{"compound": "Cs2Cu2ZrTe4", "space_group": "C222", "method": "DFT-HSE06", "theoretical minimum direct energy gap [eV]": 2.394}
{"compound": "B₆P₃AsSb₂", "space_group": "P3m1, trigonal", "method": "GAM", "theoretical minimum direct energy gap [eV]": 1.497}
{"compound": "SiGeS4", "space_group": "I-4", "method": "HSE12s", "theoretical minimum direct energy gap [eV]": 3.968}
{"compound": "GaAl3Sb4", "space_group": "P-43m", "method": "GW (G0W0 from PBE)", "theoretical minimum direct energy gap [eV]": 1.282}